Computed values

Task: estimate the r2SCAN result for RbKO (space group No. 129).
Answer: computed least direct gap 2.47 eV